Calculated properties

1. clean GaN(10-10), N atom (bonded to 2 C and Sn; one of 2 alike) of intact adsorbed Sn(NMe2)4, surface coverage 1.01 nm⁻²: PBEsol ΔSCF on r2SCAN+rVV10 geometries (remark: not checked against measurements) N 1s core-level shift (CLS) referenced to N with 2 C and one Sn as bonded neighbors in the isolated Sn(NMe2)4 molecule -0.38 eV